Relaxed structures from a DFT study of N on O's site next to Na on Mg's site in MgO (Fm-3m)

They can include metastable forms, forms that only their symmetry keeps from distorting, and reference structures, such as a clean host or a free molecule. Many lattices were held, and may come from another functional. Learned potentials proposed many of the starting structures, and made any amorphous part.

A supercell with the defect (38 Mg, 1 N, 1 Na and 38 O atoms, charge +4), relaxed in r2SCAN:
78
Lattice="-6.3057 4.2038 -6.3057 4.2038 6.3057 -6.3057 6.3057 -4.2038 -6.3057" pbc="T T T"
O 4.154 4.142 -14.689
Mg 6.263 4.195 -14.705
Mg 2.105 4.334 -14.721
O 2.088 6.34 -14.7
Mg 4.192 6.307 -14.664
O 0.305 1.972 -12.947
O 4.186 2.048 -12.607
Mg 6.296 2.099 -12.601
O 8.298 2.128 -12.622
O 6.257 4.197 -12.618
Mg 0.035 4.293 -12.633
O 2.118 4.26 -12.604
Mg 4.231 4.256 -12.617
O 0.018 6.262 -12.592
Mg 2.111 6.331 -12.603
Mg -0.035 8.207 -12.601
Na 10.393 1.944 -12.449
Mg 2.294 2.365 -12.401
O 4.147 -0.006 -10.552
Mg 6.346 0.05 -10.555
Mg -2.029 4.174 -10.574
Mg 6.29 4.155 -10.559
O 8.419 -0.028 -10.48
O -2.064 2.102 -10.538
O 2.098 2.064 -10.499
Mg 4.231 2.075 -10.466
O 6.295 2.107 -10.504
Mg 8.419 2.118 -10.512
O 0.041 4.147 -10.54
O 4.207 4.243 -10.464
O -2.132 6.253 -10.466
Mg -0.009 6.286 -10.497
O 2.139 6.342 -10.457
Mg -2.113 8.384 -10.492
O -0.03 8.441 -10.546
O 0.036 0.013 -10.367
Mg 0.015 2.065 -10.358
Mg 2.125 4.278 -10.444
Mg 2.075 -0.015 -10.293
Mg 6.083 -1.876 -8.656
Mg -4.003 4.013 -8.685
O 4.164 -2.097 -8.417
Mg 4.171 0.024 -8.388
O 6.316 0.033 -8.432
Mg -2.07 2.071 -8.389
O 0.012 2.13 -8.363
Mg 2.111 2.106 -8.362
O 4.208 2.058 -8.41
Mg 6.311 2.093 -8.428
Mg 4.212 4.064 -8.368
O -2.105 4.198 -8.369
Mg 0.038 4.197 -8.402
O 6.289 4.217 -8.377
O 2.161 4.256 -8.396
Mg -2.016 6.283 -8.403
O -0.021 6.294 -8.427
Mg 1.978 6.332 -8.367
O 2.104 -0.015 -8.341
O -4.369 6.162 -8.273
N -5.166 5.295 -7.4
Mg 4.07 -2.138 -6.318
O 4.276 -0.074 -6.32
O -0.016 0.02 -6.32
Mg 2.107 -0.009 -6.324
Mg 4.199 2.047 -6.297
Mg 0.027 2.111 -6.326
O 2.118 2.085 -6.326
O -2.177 2.152 -6.312
O 4.241 4.065 -6.313
Mg -1.914 4.183 -6.295
O 0.046 4.204 -6.311
Mg 2.127 4.213 -6.31
Mg 0.007 0.029 -4.329
O 2.108 -0.006 -4.272
Mg -2.169 2.115 -4.253
O 0 2.12 -4.263
Mg 2.109 2.102 -4.337
O 0.301 0.335 -1.971

A supercell with the defect (38 Mg, 1 N, 1 Na and 38 O atoms, charge +4), relaxed in HSE06:
78
Lattice="-6.3057 4.2038 -6.3057 4.2038 6.3057 -6.3057 6.3057 -4.2038 -6.3057" pbc="T T T"
O 4.152 4.139 -14.688
Mg 6.26 4.195 -14.706
Mg 2.105 4.335 -14.72
O 2.087 6.34 -14.699
Mg 4.191 6.306 -14.664
O 0.326 1.965 -12.964
O 4.185 2.047 -12.606
Mg 6.295 2.099 -12.601
O 8.297 2.13 -12.622
O 6.256 4.197 -12.618
Mg 0.036 4.293 -12.634
O 2.119 4.261 -12.603
Mg 4.231 4.257 -12.616
O 0.018 6.26 -12.591
Mg 2.111 6.331 -12.602
Mg -0.037 8.203 -12.602
Na 10.398 1.945 -12.447
Mg 2.296 2.369 -12.395
O 4.144 -0.006 -10.554
Mg 6.346 0.051 -10.557
Mg -2.027 4.173 -10.575
Mg 6.289 4.153 -10.56
O 8.42 -0.028 -10.48
O -2.063 2.102 -10.538
O 2.097 2.064 -10.497
Mg 4.232 2.074 -10.465
O 6.295 2.107 -10.505
Mg 8.42 2.118 -10.512
O 0.043 4.146 -10.54
O 4.206 4.244 -10.463
O -2.134 6.252 -10.465
Mg -0.01 6.286 -10.497
O 2.14 6.344 -10.455
Mg -2.113 8.383 -10.491
O -0.033 8.443 -10.549
O 0.036 0.014 -10.363
Mg 0.015 2.065 -10.354
Mg 2.125 4.281 -10.442
Mg 2.074 -0.014 -10.289
Mg 6.075 -1.872 -8.661
Mg -4 4.007 -8.69
O 4.16 -2.096 -8.418
Mg 4.169 0.025 -8.387
O 6.315 0.035 -8.434
Mg -2.07 2.07 -8.388
O 0.012 2.131 -8.361
Mg 2.11 2.107 -8.361
O 4.207 2.057 -8.411
Mg 6.311 2.093 -8.429
Mg 4.211 4.061 -8.368
O -2.105 4.197 -8.368
Mg 0.037 4.197 -8.402
O 6.288 4.214 -8.377
O 2.162 4.258 -8.395
Mg -2.017 6.282 -8.403
O -0.022 6.294 -8.428
Mg 1.976 6.333 -8.366
O 2.103 -0.015 -8.339
O -4.378 6.151 -8.263
N -5.158 5.308 -7.413
Mg 4.066 -2.138 -6.318
O 4.278 -0.076 -6.321
O -0.017 0.02 -6.321
Mg 2.107 -0.009 -6.324
Mg 4.198 2.046 -6.296
Mg 0.026 2.112 -6.326
O 2.118 2.085 -6.327
O -2.181 2.154 -6.313
O 4.241 4.063 -6.313
Mg -1.914 4.183 -6.295
O 0.046 4.205 -6.312
Mg 2.127 4.214 -6.31
Mg 0.007 0.03 -4.329
O 2.108 -0.007 -4.273
Mg -2.173 2.116 -4.255
O -0.002 2.122 -4.266
Mg 2.108 2.102 -4.338
O 0.321 0.351 -1.964

A supercell with the defect (38 Mg, 1 N, 1 Na and 38 O atoms, charge +4), relaxed in PBEsol:
78
Lattice="-6.3057 4.2038 -6.3057 4.2038 6.3057 -6.3057 6.3057 -4.2038 -6.3057" pbc="T T T"
Na 4.092 6.142 -18.748
O 4.153 4.14 -14.688
Mg 6.263 4.195 -14.706
Mg 2.103 4.329 -14.719
O 2.088 6.339 -14.7
Mg 4.193 6.305 -14.663
O 0.301 1.97 -12.951
O 4.189 2.049 -12.607
Mg 6.296 2.099 -12.603
O 8.301 2.127 -12.621
O 6.259 4.197 -12.618
Mg 0.035 4.289 -12.633
O 2.118 4.259 -12.603
Mg 4.231 4.256 -12.615
O 0.018 6.262 -12.591
Mg 2.111 6.331 -12.602
Mg -0.035 8.213 -12.602
Mg 2.296 2.359 -12.401
O 4.148 -0.005 -10.552
Mg 6.344 0.052 -10.558
Mg -2.03 4.175 -10.572
Mg 6.294 4.156 -10.559
O 8.418 -0.029 -10.479
O -2.064 2.102 -10.537
O 2.098 2.065 -10.497
Mg 4.234 2.079 -10.465
O 6.297 2.108 -10.504
Mg 8.419 2.115 -10.51
O 0.042 4.146 -10.542
O 4.208 4.243 -10.463
O -2.133 6.253 -10.465
Mg -0.008 6.287 -10.498
O 2.14 6.342 -10.457
Mg -2.113 8.382 -10.491
O -0.031 8.442 -10.547
O 0.035 0.012 -10.365
Mg 0.015 2.065 -10.363
Mg 2.124 4.276 -10.446
Mg 2.076 -0.015 -10.299
Mg 6.076 -1.87 -8.662
Mg -4 4.012 -8.679
O 4.159 -2.096 -8.419
Mg 4.168 0.026 -8.389
O 6.314 0.037 -8.432
Mg -2.067 2.07 -8.391
O 0.013 2.13 -8.364
Mg 2.11 2.107 -8.363
O 4.208 2.059 -8.41
Mg 6.311 2.095 -8.426
Mg 4.211 4.069 -8.368
O -2.1 4.199 -8.369
Mg 0.039 4.198 -8.403
O 6.29 4.214 -8.376
O 2.161 4.256 -8.396
Mg -2.019 6.284 -8.403
O -0.02 6.295 -8.428
Mg 1.985 6.332 -8.367
O 2.103 -0.014 -8.342
O -4.374 6.163 -8.274
N -5.173 5.298 -7.404
Mg 4.076 -2.138 -6.319
O 4.277 -0.075 -6.321
O -0.016 0.02 -6.32
Mg 2.108 -0.01 -6.323
Mg 4.2 2.045 -6.296
Mg 0.025 2.112 -6.327
O 2.118 2.085 -6.326
O -2.177 2.153 -6.314
O 4.241 4.063 -6.312
Mg -1.921 4.183 -6.295
O 0.047 4.205 -6.313
Mg 2.127 4.211 -6.309
Mg 0.008 0.029 -4.324
O 2.108 -0.006 -4.27
Mg -2.17 2.114 -4.254
O -0.002 2.121 -4.267
Mg 2.107 2.102 -4.331
O 0.299 0.337 -1.97

A supercell with the defect (38 Mg, 1 N, 1 Na and 38 O atoms, charge +4), relaxed in RPBE:
78
Lattice="-6.3057 4.2038 -6.3057 4.2038 6.3057 -6.3057 6.3057 -4.2038 -6.3057" pbc="T T T"
Na 4.096 6.136 -18.743
O 4.152 4.14 -14.688
Mg 6.264 4.196 -14.707
Mg 2.103 4.328 -14.718
O 2.088 6.341 -14.7
Mg 4.194 6.306 -14.664
O 0.284 1.973 -12.932
O 4.187 2.048 -12.609
Mg 6.298 2.1 -12.604
O 8.305 2.125 -12.62
O 6.26 4.197 -12.618
Mg 0.034 4.287 -12.632
O 2.117 4.258 -12.604
Mg 4.231 4.255 -12.613
O 0.019 6.263 -12.591
Mg 2.111 6.333 -12.602
Mg -0.033 8.22 -12.602
Mg 2.293 2.357 -12.405
O 4.147 -0.004 -10.555
Mg 6.341 0.052 -10.557
Mg -2.031 4.176 -10.57
Mg 6.297 4.157 -10.558
O -0.03 8.445 -10.55
O 8.418 -0.03 -10.478
O -2.063 2.102 -10.538
O 2.098 2.063 -10.502
Mg 4.233 2.082 -10.466
O 6.297 2.109 -10.504
Mg 8.419 2.113 -10.51
O 0.042 4.145 -10.543
O 4.208 4.244 -10.463
O -2.133 6.254 -10.464
Mg -0.006 6.288 -10.499
O 2.141 6.343 -10.457
Mg -2.113 8.381 -10.491
O 0.035 0.011 -10.366
Mg 0.014 2.064 -10.371
Mg 2.124 4.274 -10.449
Mg 2.077 -0.014 -10.306
Mg 6.08 -1.873 -8.658
Mg -4.001 4.015 -8.677
O 4.161 -2.097 -8.419
Mg 4.169 0.025 -8.392
O 6.315 0.036 -8.431
Mg -2.067 2.072 -8.394
O 0.014 2.131 -8.366
Mg 2.11 2.107 -8.366
O 4.208 2.061 -8.411
Mg 6.31 2.097 -8.424
Mg 4.212 4.076 -8.368
O -2.101 4.202 -8.368
Mg 0.04 4.199 -8.404
O 6.29 4.219 -8.374
O 2.164 4.257 -8.397
Mg -2.019 6.285 -8.403
O -0.018 6.296 -8.429
Mg 1.993 6.331 -8.366
O 2.104 -0.014 -8.344
O -4.372 6.165 -8.275
N -5.18 5.288 -7.395
Mg 4.083 -2.139 -6.319
O 4.277 -0.076 -6.32
O -0.016 0.021 -6.319
Mg 2.109 -0.01 -6.323
Mg 4.201 2.044 -6.297
Mg 0.024 2.112 -6.327
O 2.119 2.085 -6.326
O -2.179 2.157 -6.314
O 4.242 4.062 -6.311
Mg -1.926 4.185 -6.296
O 0.046 4.205 -6.313
Mg 2.127 4.21 -6.308
Mg 0.008 0.028 -4.32
O 2.108 -0.004 -4.268
Mg -2.167 2.114 -4.253
O -0.002 2.12 -4.265
Mg 2.106 2.102 -4.329
O 0.28 0.318 -1.975
